First-principles data

| compound | space group | theory | remark | alloy formation enthalpy from the P63/mmc parent compounds TiC and HfC [meV atom⁻¹] |
|---|---|---|---|---|
| Ti3Hf5C8 | No. 12 | DFT (r2SCAN) | doubtful: the cell and its end members may not have kept one structure | 35.34 |